When Br1 Cd2 Cl1 F4 Na2 [I4mm] is calculated with DFT (PBEsol), the softest optical mode frequency at q = 0 (negative if unstable) is 41.96 cm⁻¹, the average ε_∞ is 2.660, the isotropically averaged refractive index n(λ → ∞) is 1.631 and the birefringence Δn (n_e − n_o) is 0.117.